Simulation summary

PBEsol on r2SCAN+rVV10 geometries gives a free-standing (-111) film of 6 cation layers cut from monoclinic (P21/c) HfO2 (bare, doped with 2 Sc for Hf and 1 O vacancy per 44 Å² cell, dopants in the second cation layer) (remark: the same calculation in r2SCAN+rVV10 missed its lab check) a segregation energy from the film's middle (negative if favorable) of -0.085 eV per Sc.